Calculations on gaseous ScCl2(NMe2) (name: dichloro(dimethylamido)scandium) with ωB97X-D3(BJ) yield a zero-point energy of 2.304 eV.
Calculations on rocksalt MgO with 1 Sc_Mg and 1 Li_Mg per 16 f.u. (most favorable arrangement found, cell and ions relaxed, space group I4/mmm, referred to pseudo-cubic axes a ≤ b ≤ c) with PBEsol (remark: the same calculation in r2SCAN+rVV10 missed its lab check) yield a soft-mode frequency along a of 341 cm-1, a soft-mode frequency along b of 341 cm-1, a soft-mode frequency along c of 334 cm-1, a soft-mode share of the ionic permittivity along a of 0.14, a soft-mode share of the ionic permittivity along b of 0.14 and a soft-mode share of the ionic permittivity along c of 0.28.
With r2SCAN+rVV10//rev-vdW-DF2, we obtain for the reaction Mo(CH2CHCH2)Cp(CO)2* + O* → Mo(CH2CCH2)Cp(CO)2* + OH* on Mo(111) (remark: the same calculation in rev-vdW-DF2 missed its lab check) an activation barrier from the separately adsorbed reactants of 1.52 eV.
Calculations on substitutional F on the Te site in freestanding GaTe monolayer with r2SCAN+rVV10 yield a most stable charge with Fermi level in mid gap of 0.00 e.
Calculations on a C atom (bonded to H, 2 C and Ru, and to Hf of the surface) of intact adsorbed Ru(EtCp)2 on amorphous HfO2 bearing 6.7 fluorine atoms per square nanometer (adsorbate coverage of 0.84 per nm²) with r2SCAN ΔSCF on r2SCAN+rVV10 geometries (remark: not checked against measurements; one small patch, and a learned potential made the glass; the surface is metastable, as it has a lower form) yield a core-level C 1s binding-energy shift (relative to C bonded to H, 2 C and Ru in gaseous Ru(EtCp)2, 1.43, 1.43 and 2.18 Å from its heavy neighbours) of 0.37 eV, an initial-state part of the C 1s shift (relative to C bonded to H, 2 C and Ru in gaseous Ru(EtCp)2, 1.43, 1.43 and 2.18 Å from its heavy neighbours) of 1.40 eV and a final-state (screening) part of the C 1s shift (relative to C bonded to H, 2 C and Ru in gaseous Ru(EtCp)2, 1.43, 1.43 and 2.18 Å from its heavy neighbours) of -1.03 eV.
Calculations on an O atom (bonded to 1 In and 2 Ga; 2.82 Å from the defect) at an O vacancy (charge 0; the missing O was bonded to 1 In and 2 Ga; nearest metals In at 1.4 Å, Ga at 1.5 Å, Ga at 2.5 Å, In at 3.4 Å and Ga at 3.6 Å) in indium gallium oxide (amorphous, 1 In per 5 Ga) with HSE06 on r2SCAN geometries (remark: such values missed their lab check; a learned potential made the glass) yield a quadrupole coupling C_Q of ¹⁷O of 5.05 MHz.
With DD-PBE0 on HSE06 geometries, we obtain for interstitial H next to interstitial H in alpha-quartz GeO2 (P3121) (charge +1, spin 1/2, about C1 symmetry, nucleus: O with 2 Ge at 1.73 to 1.74 Å, 1.74 Å from the atom with the most spin) (remark: this charge is never the stable one) an isotropic ¹⁷O hyperfine coupling a of -113 MHz, an axial ¹⁷O hyperfine coupling b (A∥ = a + 2b) of -7.64 MHz, a quadrupole coupling eQVzz/h of ¹⁷O of -8.40 MHz and a net spin on the atom (in its Voronoi cell) of 0.051 electrons.
With harmonic transition-state theory on RPBE//rev-vdW-DF2, we obtain for SiH2Cl2* scission to SiHCl2* + H* over Ni-terminated δ-phase Ni2Si (100) (lattice axes b < a < c) carrying 2.9 preadsorbed PF3 per nm² (slab cell with a surface area of 1.05 nm²) (remark: the layer rearranges into a higher form than its reference, and a lower one may exist; it may split as it lands) a log10 of the forward rate constant in s⁻¹ (200 °C) of 12.9, a log10 of the forward rate constant in s⁻¹ (300 °C) of 12.9 and a log10 of the forward rate constant in s⁻¹ (400 °C) of 13.0.
Calculations on the reaction AsH* → As* + H* (decomposition of an adsorbed fragment; the group's H moves to a surface Ge atom that is two bonds from its site) bridging the two atoms of one dimer (Ge and Ge) on otherwise clean Si(001)-2×1, with its top layer of Ge (2.36 nm² cell) with r2SCAN+rVV10 (remark: not checked against measurements; the path was followed in a higher electronic state) yield a reaction energy of 0.26 eV.
Calculations on a lone Cr adatom at a step of W(110) whose edge runs along a close-packed row with RPBE (remark: the same calculation in r2SCAN+rVV10 missed its lab check on metal adatoms; functionals disagree on its spin) yield an adsorption energy at the step's foot, from the free atom (negative if bound) of -3.350 eV.
With B2GP-PLYP-D3(BJ)//ωB97X-D3(BJ), we obtain for the gas-phase dissociative ionization e⁻ + Y(NH2)(NMe2)2 → Y(NMe2)2 + NH2⁺ + 2 e⁻ (remark: not checked against measurements) a thermochemical threshold energy at 0 K of 15.19 eV.
With r2SCAN+rVV10, we obtain for the reaction C2H5* + H* → C2H6(g) (recombinative desorption) at two top atoms that face each other across a trough (Ga-C2H5 and N-H) on otherwise uncovered (10-10) surface of GaN (in-plane supercell area 1.32 nm²) (remark: not checked against measurements) a reaction energy (to the separated products) of 1.11 eV, a reaction energy (to the adsorbed products, before desorption) of 0.70 eV and a desorption energy of the gaseous product of 0.41 eV.
Calculations on one impact of a neutral 25 eV Ar atom on (0001) surface of β-Si3N4 bearing 6.0 Si-H and 6.0 NH per nm² (θi = 0°, b = 0.10 Å from H at +0.6 Å and 0.53 Å from N at −0.2 Å relative to the top, T_slab = 0 K) with r2SCAN molecular dynamics (remark: one trajectory, not a mean) yield a greatest recoil energy of any of the slab's H atoms of 3.11 eV.
Calculations on a single Cu adatom on Al(111) with Zr in a quarter of its top layer with transition-state theory on PBEsol with r2SCAN+rVV10's prefactor (remark: not checked against measurements; the adatom is metastable, as it's lower once it enters or rearranges the surface; the added element's arrangement is assumed; only a scale, as the barrier is under 3 kT) yield a rate per path of hopping in the easiest direction (250 °C) of 4e+11 s⁻¹ and a rate per path of hopping in the easiest direction (400 °C) of 6.5e+11 s⁻¹.
With PBEsol on r2SCAN geometries, we obtain for copper diffusion via vacancies in intermetallic Ru2Al3 (I4/mmm, No. 139) (occupying the Ru lattice site, associated with a missing Ru atom) (remark: the same calculation in r2SCAN missed its lab check; an upper bound) an activation energy of diffusion at a fixed vacancy concentration of 2.98 eV.
Calculations on a single Ni adatom on a suspended As monolayer with the buckled hexagonal structure with r2SCAN+rVV10 (remark: such values missed their lab check) yield a transition level above valence band (0/-1) of 2.02 eV, a transition level below conduction band (0/-1) of -0.10 eV and a transition level relative to the vacuum level (0/-1) of -3.65 eV.